First-principles data

At the PET-MAD-S 1.6 (machine-learned potential) level, Ba3SbClBr2 in P4/mmm, No. 123 shows a cell volume per atom of 43.6 Å3/atom. According to LDA, ordered Sr0.25Ca0.75HfSb2 in R-3m, No. 166 has a mean density of states in a window of roughly ±0.4 eV centred on E_F of 0.259 states/eV per atom.